HSE03 gives W4AlSe8 [F-43m] a computed bandgap of 0.00 eV.
HSE06 gives a (100)-oriented surface of barium iridium nickel arsenide BaIrNiAs₂ [#119] (8.0 Å thin film) (remark: doubtful: it includes the strain energy of another functional's geometry) a surface formation energy of 0.50 J/m².
r2SCAN+rVV10 predicts that a sheet of lithium tin bromide LiSnBr₃ [#36] (N = 2 layers) has an average electron effective mass of 0.58 m0.
r2SCAN predicts that a (112̄0)-oriented surface of Ba-La compound BaLa₃ [#166] (11.2 Å thin film) has an average nearest-neighbor distance of 3.616 Å, a distance between the top and bottom atomic planes of the slab of 11.49 Å and a shortest interatomic distance of 3.376 Å.
rSCAN predicts that Sb₂OS₂ [#36] has a computed bandgap of 0.67 eV.
PBEsol gives a (100)-oriented surface of calcium iridium boride Ca₃Ir₂B [#15] (13.4 Å thin film) a mean density of states in a window of roughly ±0.2 eV centred on EF of 0.472 states/eV per atom.
OFR2 predicts that the tantalum tungsten molybdenum sulfide Ta₂WMoS₈ [#187] has a mean density of states in a window of roughly ±0.4 eV centred on EF of 0.340 states/eV per atom.
HSE06 gives the neutral Vac_O defect in strontium copper oxide SrCu₃O₄ [#223] (calculated in a cell of 32 atoms) a mean density of states in a window of roughly ±0.4 eV centred on EF of 0.267 states/eV per atom.
PBEsol predicts that CrCdO₆I(112̄0) [#149] (10.2 Å thin film) (remark: not the ground state) has an electron work function of 5.62 eV.
PBEsol predicts that the (100) surface of tetragonal CrB [I41/amd] (4.3 Å film) has an average nearest-neighbor distance of 1.922 Å, a distance between the top and bottom atomic planes of the slab of 2.893 Å and a shortest interatomic distance of 1.716 Å.
r2SCAN predicts that the neutral Ge_Ni defect (site 1 of 3) in Y₂Ni₄Ge₃Si [#115] (supercell size: 30 atoms, reference: pure elements) has an E_form of 0.90 eV.
HSE06 gives the As_Sb defect in zirconium platinum antimonide Zr₆PtSb₂ [#157] (1/12 substitution) a substitutional energy of -0.49 eV.